Computed values

Within r2SCAN+rVV10, one Ar atom in a-C:H (36 at.% H, C₉₆H₅₄) (at one cell's bottleneck, in a ring of 21 C atoms, centred 1.32 Å from the nearest atom of the undisturbed glass, closest contact Ar to H 2.17 Å, at the transition state) (remark: the glass is a bond-switching model) is found to have a net atomic charge on Ar (Bader) of -0.02 e, a greatest distance moved by any atom of the glass of 1.02 Å and a glass strain energy of 0.88 eV.